DFT results

Formula; Case; Theory; Remark; Result
non-crystalline InGaZnO4 formed by cooling at 270 kelvin per picosecond; O atom (bonded to 2 In, 1 Ga and 1 Zn at 1.94 to 2.24 Å), quenched structure 3, no defects; r²SCAN with semicore states; "such values missed their lab check; a learned potential made the glass"; ¹⁷O QCC (C_Q) -1.55 MHz
amorphous In-Ga-Zn-O (In:Ga:Zn = 1:3:2); "O atom (bonded to 2 In and 1 Ga; 3.00 Å from the defect) at interstitial H (charge -1; as a hydroxyl; nearest metals Zn at 2.6 Å, Ga at 2.6 Å, Ga at 2.7 Å, In at 3.3 Å and In at 3.3 Å)"; r²SCAN; "such values missed their lab check; a learned potential made the glass; metals trap two of the electrons, and in HSE06 such forms are almost never as stable as charge +1"; "¹⁷O QCC (C_Q) 5.17 MHz; η (EFG) 0.29"
amorphous-phase In2O3; "O atom (neighbours In at 2.11 Å (which has 5 O), In at 2.26 Å (5 O), In at 2.26 Å (5 O), In at 2.62 Å (6 O); 2.75 Å from the defect) at an O vacancy (charge 0; the missing O was bonded to 3 In; nearest metals In at 1.5 Å, In at 2.0 Å, In at 2.3 Å, In at 3.4 Å and In at 3.6 Å)"; LAK on r²SCAN geometries; "such values missed their lab check; a learned potential made the glass; it may ionize in a larger cell"; "¹⁷O QCC (C_Q) -3.64 MHz; η (EFG) 0.64"